Simulation summary

At the HSE06 (partly with r2SCAN force constants) + T-matrix and Boltzmann transport level, a Bi_{C} center in 4H-silicon carbide [P63mc, No. 186] (4H structure, h site of the C sublattice, defect charge +1, 1 × 10^20 defects per cm³, scattering by free carriers omitted, mean over directions) (remark: the same calculation in r2SCAN missed its lab check on dopants that give free carriers; from a small supercell, whose images affect the defect strongly) shows a lattice thermal conductivity at 300 K (with only the defect's mass change) of 133 W/(m K).